First-principles data

r2SCAN+rVV10 predicts that a surface O atom (bonded to 3 Hf, and to Zr of the adsorbate; 1.3 Å below the adsorbate-free surface's top heavy atom) beside the adsorbed product of the step O-H* + Zr(NMe2)4 → O-Zr(NMe2)3* + HNMe2 on hydroxylated (-111) face of monoclinic-phase HfO₂ bearing 2.3 terminal and 2.3 bridging OH groups per square nanometer (coverage 0.76 per nm²) (remark: the product may have lower forms) has a shortest O-Hf bond distance of 2.20 Å, a d_max(O–Hf) of 2.27 Å and a distance from surface O to the bonded Zr atom of the adsorbate of 2.22 Å.